Computed values

formula  system  theory  remark  result
unsupported 6-cation-layer HfO2 (100) slab cleaved from the antipolar Pbca phase  3 adsorbed H2O per face per 26 Å² surface unit cell, indices based on a 10.0 × 5.2 × 5.0 Å unit cell  one-shot HSE06 on r²SCAN+rVV10 orbitals and geometries  the same calculation in r2SCAN+rVV10 missed its lab check  surface energy (mean of both faces, relative to the crystal and free H2O at 0 K) -0.28 J m⁻²; adsorption energy per H2O relative to the bare film (negative if favorable) -1.225 eV
a free-standing (210) film of 7 cation layers cut from antipolar orthorhombic (Pbca) ZrO2  indexed on a 10.1 × 5.3 × 5.1 Å cell, bare  LDA on r²SCAN+rVV10 geometries  not checked against measurements  surface energy (mean of both faces) 1.84 J m⁻²; energy above the bulk monoclinic (P21/c) polymorph 633.0 meV per cation; energy of the parent bulk crystal relative to the bulk monoclinic (P21/c) phase 26.4 meV per cation; absolute value of the vacuum-level discontinuity across the film 0.12 eV